With DFT-PBEsol, we obtain for B4P2AsSb [#160] a Debye temperature from elastic constants of 712.0 K. With DFT-PBEsol, we obtain for PtPdIn [#12] a Debye temperature from elastic constants of 265.4 K. With DFT-PBEsol, we obtain for Sr2SnSe3 [#164] a Debye temperature from elastic constants of 252.8 K. Calculations on Li2Ca2PAs [#187] with DFT-PBEsol yield a Debye temperature from elastic constants of 467.5 K. With DFT-PBEsol, we obtain for KAuF6 [#148] a Debye temperature from elastic constants of 163.8 K. With MACE-MPA-0 (machine-learned potential), we obtain for BaCaS4 [P2/c] a Debye temperature from elastic constants of 216.5 K. With BEEF-vdW, we obtain for Pt3Cd [#123] a Debye temperature from elastic constants of 226.7 K. Calculations on InGa2AsNSb [#1] with SevenNet-l3i5 (machine-learned potential) yield a Debye temperature from elastic constants of 212.3 K. With rVV10, we obtain for LiBiOSe [#129] a Debye temperature from elastic constants of 265.8 K. With PBEsol+U+D3(BJ)-ATM, we obtain for LuScCu2O2S2 [#99] a Debye temperature from elastic constants of 329.8 K. With PET-OMat-S+D3(BJ) (machine-learned potential), we obtain for Al6As5Sb [Pmm2] a Debye temperature from elastic constants of 359.7 K. With DFT-PBEsol, we obtain for TiPt5 [#65] a Debye temperature from elastic constants of 318.9 K. With DFT-PBEsol, we obtain for Li2CdI4 [#65] a Debye temperature from elastic constants of 159.0 K. With SG4, we obtain for AlB3P3As [#6] a Debye temperature from elastic constants of 694.5 K. With DFT-HSE06, we obtain for W2SiP [#99] a Debye temperature from elastic constants of 531.1 K. With PET-MAD-S 1.6 (machine-learned potential), we obtain for Ta2Pd [I4/mcm] a Debye temperature from elastic constants of 221.1 K. Calculations on MgBeSe2 [I-42d] with DFT-PBEsol yield a Debye temperature from elastic constants of 322.2 K. With DFT-PBEsol, we obtain for AuRhS2 [#166] a Debye temperature from elastic constants of 262.2 K. With DFT-r2SCAN, we obtain for Ti4CN3 [Pmmm] a Debye temperature from elastic constants of 966.9 K. With DFT-HSE06, we obtain for MgTiAu4 [Cmmm] a Debye temperature from elastic constants of 250.1 K. With DFT-PBEsol, we obtain for ReRh2 [#63] a Debye temperature from elastic constants of 462.0 K. With DFT-PBEsol, we obtain for ordered Ba0.75Ca0.25Se [#123] a Debye temperature from elastic constants of 230.1 K. With DFT-PBEsol, we obtain for Sc2HfAu [#123] a Debye temperature from elastic constants of 235.8 K. Calculations on Zr4CO3 [#221] with MACE-MPA-0 (machine-learned potential) yield a Debye temperature from elastic constants of 492.4 K.